wurtzite AlN [#186], yttrium-yttrium pair (Y_Al–Y_Al), charge -1, spin 1/2, about Cs symmetry, nucleus: Al with 4 N at 1.82 to 1.91 Å, 3.13 Å from the atom with the most spin, mean of 2 alike
functional: HSE
remark: the isotropic part lacks core polarization
²⁷Al principal hyperfine constant Aii (smallest in magnitude): 20.8 MHz
principal ²⁷Al hyperfine coupling of second-largest magnitude: 21.2 MHz
largest-magnitude principal value of the ²⁷Al hyperfine tensor: 23.7 MHz

theta-Al₂O₃, nitrogen-vacancy pair (N_O–Va_Al), charge +1, spin 1/2, on the Al site with 4 O at a mean 1.77 Å and the O site with 3 Al at a mean 1.83 Å, about C1 symmetry, nucleus: Al with 6 O at 1.83 to 2.00 Å, 2.7 Å from the atom with the most spin
functional: HSE
remark: the isotropic part lacks core polarization
²⁷Al principal hyperfine constant Aii (smallest in magnitude): 31.6 MHz
principal ²⁷Al hyperfine coupling of second-largest magnitude: 32.0 MHz
largest-magnitude principal value of the ²⁷Al hyperfine tensor: 43.3 MHz